DFT (r2SCAN) predicts that ZnSi2PN5 (space group Cmc2_1) has a bulk modulus B of 157 GPa. DFT (r2SCAN) predicts that the (101) surface of Hg2WO5 (space group P1) has a surface energy σ of 0.20 J m-2. r²SCAN, for the best-conducting or the mean polarisation gives Na2Li10Sn3Sb (space group P4/mmm) a lowest plasmon excitation energy (polarization-averaged or polarized along the best-conducting direction) of 1.87 eV. DFT (r2SCAN) gives Mg2Ge3O8 (space group C2/m) a mass density of 4.88 g/cm^3, an E_compound − E_competing phases of 37 meV atom⁻¹ and a cohesive energy per atom of 5.10 eV atom⁻¹. r²SCAN+rVV10 predicts that the (021) facet of Sr14Ge11N6 (space group Pmmn) has a surface energy σ of 1.02 J m-2. DFT (r2SCAN) predicts that BiGeAsO6 (space group P312) has a bulk modulus B of 172 GPa. DFT (r2SCAN) gives AcTiO3 (space group Pm-3m) a maximum magnetic moment on an individual atom of 0.33 Bohr magnetons, a magnetic polarization J of 0.00 T, an absolute spin polarisation at the Fermi level of 0.00 % and an energy of the lowest non-ferromagnetic order relative to the ferromagnetic state of -8 meV per magnetic atom. DFT (r2SCAN) gives vanadium disilicide (space group Ccce) a lowest principal value of ρe-ph at room temperature from the r2SCAN functional of 39.04 μΩ-cm, a resistivity anisotropy ρ_max/ρ_min (r2SCAN) of 3.09, an electrical resistivity due to phonon scattering at 77 K, calculated with Ziman's formula and the r2SCAN functional of 3.94 μΩ-cm, a r2SCAN relative temperature coefficient of the electron-phonon resistivity, d(ln ρ)/dT, at room temperature of 0.434 % per K, a Drude relaxation time at room temperature (r2SCAN) of 13.2 fs and a ħω_p (r²SCAN) of 2.37 eV. When VSi2 (P6222) is measured, the plasma energy is 2.7 eV (optical). DFT (r2SCAN) predicts that NaCu2AsSe4 (space group I-42m) has a magnetic moment per atom of 0.00 μ_B/atom. a thermal average over PBEsol's bands (fitted to HSE06's, with spin-orbit coupling) gives chalcopyrite copper aluminum ditelluride (carriers: holes) a valence-band conductivity effective mass based on HSE06 bands of 0.532 m_0. Boltzmann equation in r²SCAN predicts that TlAlSiO4 (space group R3c) (temperature: 300) has an orientation-averaged phonon thermal conductivity at room temperature from r²SCAN Boltzmann transport calculations of 1.69 W m-1 K-1, a lattice contribution to the thermal conductivity along the least conducting axis at room temperature, calculated by solving the BTE with the r²SCAN functional of 1.58 W m-1 K-1, a κL,max/κL,min at room temperature (r2SCAN, BTE) of 1.20, a mode-averaged phonon linewidth normalized by frequency at room temperature with the r2SCAN meta-GGA of 3.2 % and an off-diagonal fraction κOD/κL at room temperature (BTE, r2SCAN) of 27.53 %. r²SCAN+rVV10 gives La2BiTe3 (space group P-4m2) a volume of 32.2 Å³/atom. r²SCAN+U predicts that 2H-YCuO2 (space group P63/mmc) (temperature: 300) has a phonon thermal conductivity κph in the direction where it is highest, from the Boltzmann equation with r2SCAN+U at room temperature of 29.65 W m-1 K-1, an average κL at room temperature without isotope scattering (r2SCAN+U, phonon BTE) of 23.56 W m-1 K-1, a relative weight of four-phonon processes in the scattering of heat-conducting phonons at room temperature (r2SCAN+U Boltzmann transport) of 10.3 %, a MFP above which phonons contribute half of κL at room temperature from the Boltzmann transport equation with r²SCAN+U of 181.6 nm, a r2SCAN+U phonon thermal conductivity in the a direction at room temperature from Boltzmann transport theory of 19.88 W m-1 K-1 and a r2SCAN+U phonon thermal conductivity in the b direction at room temperature from the Boltzmann transport equation of 19.88 W m-1 K-1. DFT (r2SCAN) gives In7GeO12 (space group R-3) a shear modulus G of 60 GPa and an E of 162 GPa. r²SCAN+rVV10 predicts that Rb2Mn3Te4 (space group Ibam) (temperature: 300) (remark: without scattering by spins) has a largest principal value of the r2SCAN BTE lattice thermal conductivity tensor at room temperature of 1.03 W m-1 K-1, an isotopically pure average lattice thermal conductivity at room temperature (r2SCAN, BTE) of 0.92 W m-1 K-1, an aa component of the lattice thermal conductivity tensor at room temperature (BTE with r2SCAN force constants) of 1.02 W m-1 K-1, a κL along b at room temperature (r2SCAN, phonon BTE) of 1.03 W m-1 K-1 and a κph ∥ c (300 K, BTE, r2SCAN) of 0.68 W m-1 K-1. r²SCAN+rVV10 predicts that Rb3O (space group P6_3/mcm) has a volume of 53.1 Å³/atom. DFT (r2SCAN) gives Fe6GeSi (space group P4/mmm) a volume of 11.6 Å³/atom. hybrid DFT (HSE06) predicts that CuBe2GaS4 (space group I-4) has a calculated energy gap of 3.36 eV. DFT (r2SCAN) gives the (311) facet of CuFe4AlS8 (space group F-43m) a surface energy σ of 0.53 J m-2. r²SCAN+rVV10 predicts that LiIn4P3Te2 (space group I-4m2) has an E_f of -0.49 eV atom⁻¹. r²SCAN+rVV10 predicts that RhAsSe (space group Pca2_1) has an E_f of -0.69 eV atom⁻¹. DFT (r2SCAN) gives DyYO2S (space group P3m1) an E_f of -3.54 eV atom⁻¹. DFT (r2SCAN) predicts that Mn2Al9C5N (space group P3m1) has a volume of 12.8 Å³/atom. r²SCAN+rVV10 gives In2SnTa2O6 (space group R-3) a magnetic moment per atom of 0.00 μ_B/atom. DFT (r2SCAN) predicts that KTaWSi4N8 (space group Pmm2) has a volume of 11.8 Å³/atom. r²SCAN with the gap of HSE06, with independent particles gives La3BiPd4O10 (space group Pm) an extinction coefficient k of the film at 193 nm of 1.17 and a 193 nm refractive index (RI) of the film of 2.39. DFT (r2SCAN) gives Y3ThN4 (space group Pm-3m) a bulk modulus B of 175 GPa. hybrid DFT (HSE06) predicts that ordered Ge1.5Si0.5Te3 (space group R-3) has a calculated energy gap of 1.77 eV. r²SCAN+rVV10 predicts that orthorhombic CaNbO3 has a mass density of 4.95 g/cm^3, an E_compound − E_competing phases of 57 meV atom⁻¹, a cohesive energy per atom of 6.62 eV atom⁻¹ and a Fermi-level density of states of 0.33 per eV per atom. Boltzmann equation in PET-MAD, on a structure that the potential relaxed and DFT didn't predicts that BeInAsTe (space group P3m1) (temperature: 300) has a ratio of coherences' conductivity κC to total lattice thermal conductivity at room temperature (Boltzmann equation, machine-learned force field) of 0.15 %, a fractional four-phonon scattering rate Γ4/Γ_tot of heat-carrying phonons at room temperature from the Boltzmann transport equation (BTE) using an ML interatomic potential of 11.3 %, a MLIP-BTE mean free path Λ50 at 50% thermal conductivity accumulation at room temperature of 149.2 nm, a lattice thermal conductivity along the a axis at room temperature from the Boltzmann transport equation with a machine learning interatomic potential of 19.33 W m-1 K-1, a κ_lat along the b axis at room temperature from the phonon Boltzmann equation with a machine-learned potential of 19.33 W m-1 K-1 and a MLIP-based BTE lattice thermal conductivity along c at room temperature of 13.78 W m-1 K-1. DFT (r2SCAN) gives LaThSbS (space group R3m) a mass density of 7.55 g/cm^3, an E_compound − E_competing phases of 50 meV atom⁻¹, a cohesive energy per atom of 5.57 eV atom⁻¹ and a Fermi-level density of states of 0.30 per eV per atom. DFT (r2SCAN) gives AgZn2GaSe4 (space group Pc) a calculated energy gap of 1.14 eV.